DFT results

At the PBEsol level, the (010) surface of orthorhombic PtNi5Al6 [#65] (thickness t = 18.5 Å) shows a surface formation energy of 1.79 J m⁻².